* Li3Ni2CoO6 [C2/m]: r²SCAN+U (remark: the magnetic order is undecided) maximum magnetic moment on an individual atom 1.43 μB, magnetic polarization J 0.00 T, abs(P(E_F)) 0.0 %, energy by which FM order is favored over the best competing order -19 meV per magnetic atom
* NaCu2CmF8 [I422]: r2SCAN meta-GGA maximum magnetic moment on an individual atom 6.44 μB, magnetic polarization J 0.38 T, energy by which FM order is favored over the best competing order -16 meV per magnetic atom
* Na2Mn3Cl8 [C2/m]: r2SCAN meta-GGA maximum magnetic moment on an individual atom 4.44 μB, magnetic polarization J 0.00 T, energy by which FM order is favored over the best competing order -35 meV per magnetic atom
* Y2Co15Cu2 [R-3m]: r2SCAN meta-GGA maximum magnetic moment on an individual atom 1.91 μB, magnetic polarization J 1.22 T, abs(P(E_F)) 55 %, energy by which FM order is favored over the best competing order 155 meV per magnetic atom
* NaRuO2 [C2/m]: r2SCAN meta-GGA maximum magnetic moment on an individual atom 0.65 μB, abs(P(E_F)) 100 %
* RbGd3O4F2 [P-3]: r²SCAN+rVV10 (remark: the magnetic order is undecided) maximum magnetic moment on an individual atom 6.89 μB, magnetic polarization J 0.51 T, energy by which FM order is favored over the best competing order -2 meV per magnetic atom
* UCo2Sn [Fm-3m]: r2SCAN meta-GGA maximum magnetic moment on an individual atom 2.09 μB, magnetic polarization J 0.08 T, abs(P(E_F)) 80 %, energy by which FM order is favored over the best competing order -79.7 meV per magnetic atom
* Tl3Cr(O2)4 [I-42m]: r²SCAN+U maximum magnetic moment on an individual atom 1.11 μB, magnetic polarization J 0.00 T, energy by which FM order is favored over the best competing order -1 meV per magnetic atom